an interstitial N2 molecule in amorphous In-Ga-Zn oxide (In:Ga:Zn = 2:2:1), charge 0, as an N2 molecule, with N bonded to no metal, and N bonded to no metal / r2SCAN (remark: a learned potential made the glass) / N-N bond length: 1.096 Å / highest harmonic wavenumber of the defect's atoms, with the host held: 2365 cm-1 / mean Bader charge of that N: -0.05 e
C (space group Fd-3m, cubic), substitutional Cu dopant, charge +1, spin 1, about C3v symmetry, nucleus: C with 3 C at 1.50 Å and 1 Cu at 1.82 Å, 1.82 Å from the atom with the most spin / PBEsol on HSE06 geometries / isotropic ¹³C hyperfine coupling a: -1.33 MHz / axial ¹³C hyperfine coupling b (A∥ = a + 2b): -0.22 MHz / net spin on the atom (in its Voronoi cell): 0.007 electrons
CH3OH(ads) → CH2OH(ads) + H(ads) on Ru(0001) at a PhEt precoverage of 1.3 nm⁻², 1.59 nm² cell, PhEt: ethylbenzene / r²SCAN+rVV10//rev-vdW-DF2 (remark: not checked against measurements) / reaction energy (each species adsorbed separately): -0.39 eV
bare W(110), bis(cyclopentadienyl)dimethylhafnium adsorbed on a full inhibitor layer of 3-hexyne (bound by hexyne → C6H9* + ½ H2; 3.4 per nm²), less one molecule per cell,, 1.48 nm² cell / optB88-vdW//r²SCAN+rVV10 (remark: not checked against measurements) / molecular adsorption energy (negative if bound): -0.94 eV
amorphous 2:1:3 indium-gallium-zinc oxide, Ga atom (bonded to 4 O at 1.82 to 1.88 Å), defect-free, melt-quenched sample 1 / HSE06 on r²SCAN geometries (remark: such values missed their lab check; a learned potential made the glass) / quadrupole coupling C_Q of ⁷¹Ga: 15.9 MHz
reaction 2 Ru(Me-amd)2(CO)2(g) + 9 SiH2Cl2(g) → Ru2Si3(s) + 6 SiHCl3(g) + 4 CH3NCCH2(g) + 4 HCN(g) + 4 CO(g) + 12 H2(g), Me-amd: N,N'-dimethylacetamidinate / rev-vdW-DF2 (remark: this method missed its lab check, putting depositions too far uphill) / electronic reaction energy: 14.18 eV / reaction free energy with each gas at 1 bar (200 °C): -0.32 eV / reaction free energy with each gas at 1 bar (300 °C): -2.83 eV / reaction free energy with each gas at 1 bar (400 °C): -5.37 eV
nitrogen vacancy near the Al2O3/GaN(0001) interface, 0.9 Å deep in GaN from interface 2, the N-polar (000-1) face of GaN in contact with Al2O3, coordinated by 1 Al and 3 Ga / r2SCAN (remark: one site in one model; a metastable level in HSE06; the same calculation in HSE06 missed its lab check) / transition level above valence band of GaN (+2/+1): 0.19 eV
amorphous Ga-Zn oxide (Ga:Zn = 5:1), O atom (bonded to 3 Ga; 3.10 Å from the defect) at an O vacancy holding one H (charge -1; as H on metal; the missing O was bonded to 3 Ga; nearest metals Ga at 1.5 Å, Ga at 1.7 Å, Ga at 2.1 Å, Ga at 3.2 Å and Ga at 3.4 Å) / LAK on r²SCAN geometries (remark: such values missed their lab check; a learned potential made the glass; metals trap two of the electrons, and in HSE06 such forms are almost never as stable as charge +1) / quadrupole coupling C_Q of ¹⁷O: 5.62 MHz
cubic BP, B-site W, q = +1, 2S = 2, no scattering by free electrons or holes / PBEsol (partly with r²SCAN force constants) + T-matrix and Boltzmann transport (remark: the same calculation in r2SCAN missed its lab check on dopants that give free carriers; leaves out scattering by the defect's spin or reorientation; from a small supercell, whose images affect the defect strongly) / lattice thermal conductivity at 300 K (1e17 defects/cm³): 488 W/(m K) / lattice thermal conductivity at 300 K (1e18 defects/cm³): 449 W/(m K) / lattice thermal conductivity at 300 K (1e19 defects/cm³): 302 W/(m K) / lattice thermal conductivity at 300 K (1e20 defects/cm³): 106 W/(m K)
amorphous ternary oxide containing indium and zinc in a mole ratio of 5 to 1, O atom (bonded to 3 In and 1 Zn; 2.65 Å from the defect) at interstitial H (charge -1; as H on metal; nearest metals In at 1.9 Å, In at 1.9 Å, Zn at 2.8 Å, Zn at 2.9 Å and In at 3.1 Å) / LAK on r²SCAN geometries (remark: such values missed their lab check; a learned potential made the glass; usually not the lowest form at this charge; includes a lasting rearrangement of the glass) / quadrupole coupling C_Q of ¹⁷O: -1.70 MHz
4H-SiC (space group P6_3mc, hexagonal), C-site F, 4H polytype, charge +3, on the C site with 4 Si at 1.88 to 1.90 Å, atom: C with 4 Si at 1.81 to 1.94 Å, 3.2 Å from the defect / r²SCAN ΔSCF (remark: such values missed their lab check) / core-level C 1s binding-energy shift (relative to the same site in the perfect crystal): 1.47 eV / core-level C 1s binding-energy shift (relative to the mean over C's sites in the perfect crystal): 1.44 eV / initial-state part of the C 1s shift (relative to the same site in the perfect crystal): 1.51 eV / final-state (screening) part of the C 1s shift (relative to the same site in the perfect crystal): -0.04 eV
amorphous ternary oxide containing indium and gallium in a mole ratio of 2 to 1, Ga atom (bonded to 5 O; 3.36 Å from the defect) at interstitial H (charge +1; as a hydroxyl; nearest metals In at 2.6 Å, In at 2.6 Å, In at 2.9 Å, In at 3.2 Å and Ga at 3.4 Å) / r2SCAN (remark: such values missed their lab check; a learned potential made the glass) / quadrupole coupling C_Q of ⁷¹Ga: 8.7 MHz / field-gradient asymmetry η: 0.10